crystal; symmetry; system; method; result
tetragonal VP (vanadium phosphide); I4_1md; constrained to the WP lattice; PBEsol; "density of states within about 0.2 eV of the Fermi level 0.338 states/eV per atom; mean Fermi velocity 2.160 10⁵ m/s"
monoclinic HfSi4C5; Cm; -; HSE06; density of states within about 0.2 eV of the Fermi level 0.223 states/eV per atom
Ti5Pd; Cmmm; +2% uniaxial strain along [100]; HSE06; "density of states within about 0.2 eV of the Fermi level 0.868 states/eV per atom; energy relative to the unstrained cell 2.498 meV/atom; uniaxial stress, positive in tension 2.753 GPa"
orthorhombic VRuO4; Cmmm; constrained to the TaRuO4 lattice; r2SCAN; "density of states within about 0.2 eV of the Fermi level 0.626 states/eV per atom; spin polarisation near the Fermi level -52.57 %; largest spin moment on one atom 1.319 μB"
GeTaSi2C3Sn; Cm; -; PBEsol; "density of states within about 0.2 eV of the Fermi level 0.352 states/eV per atom; shear modulus (Hill average) 49.03 GPa; Young's modulus (Hill average) 131.6 GPa; Poisson's ratio (Hill average) 0.342; longitudinal speed of sound in a polycrystal 5.659 km/s; transverse speed of sound in a polycrystal 2.773 km/s"
cubic MgNiCuZn; F-43m; -; LDA; "density of states within about 0.2 eV of the Fermi level 0.392 states/eV per atom; mean Fermi velocity 8.241 10⁵ m/s; shear modulus (Hill average) 53.01 GPa; Young's modulus (Hill average) 141.1 GPa; elastic constant C11 162.1 GPa; elastic constant C12 127.6 GPa"
orthorhombic TaZr2TiN4; Cmmm; -; HSE06; density of states within about 0.2 eV of the Fermi level 0.379 states/eV per atom
trigonal Eu2O2Se; P-3m1; uniaxially strained by -2% along [11-20]; PBEsol; "density of states within about 0.2 eV of the Fermi level 1.926 states/eV per atom; spin polarisation near the Fermi level 98.13 %; largest spin moment on one atom 6.129 μB; energy relative to the unstrained cell 2.302 meV/atom; uniaxial stress, positive in tension -2.092 GPa"
orthorhombic RuAl3; Cmcm; -; BLYP; density of states within about 0.2 eV of the Fermi level 0.428 states/eV per atom
tetragonal Ti4Se5; I4/m; -; r2SCAN; density of states within about 0.2 eV of the Fermi level 0.869 states/eV per atom
hexagonal HfZr2; P-62m; -; PBEsol; density of states within about 0.2 eV of the Fermi level 1.005 states/eV per atom
tetragonal LaAu4; I4/mmm; -; mBEEF; density of states within about 0.2 eV of the Fermi level 0.347 states/eV per atom
orthorhombic Mo2PtB2; Immm; constrained to the Mo2CoB2 lattice; optPBE-vdW; density of states within about 0.2 eV of the Fermi level 0.379 states/eV per atom
trigonal MgLaAg2Zn2; P-3m1; -; rev-vdW-DF2; density of states within about 0.2 eV of the Fermi level 0.676 states/eV per atom
orthorhombic RhIr3; Cmmm; -; HSEsol+SOC; "density of states within about 0.2 eV of the Fermi level 0.765 states/eV per atom; mean Fermi velocity 7.016 10⁵ m/s"
trigonal BaCaAu2Ag2; P-3m1; -; sX-LDA; density of states within about 0.2 eV of the Fermi level 0.278 states/eV per atom
SrIrGe2; R-3m; -; r2SCAN; "density of states within about 0.2 eV of the Fermi level 0.550 states/eV per atom; mean Fermi velocity 4.288 10⁵ m/s; Drude plasma energy (mean over directions) 4.021 eV; Drude plasma energy (in the basal plane) 4.787 eV; Drude plasma energy (along c) 1.631 eV; resistivity times mean free path, ρλ (mean over directions) 16.52 10⁻¹⁶ Ω m²"
tetragonal Nb5Ag; P4/mmm; constrained to the Nb5Cu lattice; HSE06; density of states within about 0.2 eV of the Fermi level 0.735 states/eV per atom
tetragonal La2Pd2PBiO2; P4mm; at a pressure of 10 GPa; HSE06; density of states within about 0.2 eV of the Fermi level 0.314 states/eV per atom
tetragonal Zn4CuSi; P4/mmm; -; r2SCAN+SOC; density of states within about 0.2 eV of the Fermi level 0.249 states/eV per atom
orthorhombic In4GaP4Bi; Imm2; -; r2SCAN; density of states within about 0.2 eV of the Fermi level 0.059 states/eV per atom
HfScZn2; Fm-3m; on the lattice of HfTiZn2; r2SCAN; "density of states within about 0.2 eV of the Fermi level 0.794 states/eV per atom; mean Fermi velocity 2.726 10⁵ m/s; Drude plasma energy (mean over directions) 3.477 eV; resistivity times mean free path, ρλ (mean over directions) 14.32 10⁻¹⁶ Ω m²"
rhombohedral PdPt2Sb2; R-3m; uniaxially strained by +2% along [1-100]; r2SCAN+SOC; density of states within about 0.2 eV of the Fermi level 0.367 states/eV per atom
white tin (tin); -; uniaxially strained by +1.5% along [100]; WC; "density of states within about 0.2 eV of the Fermi level 0.487 states/eV per atom; mean Fermi velocity 12.47 10⁵ m/s"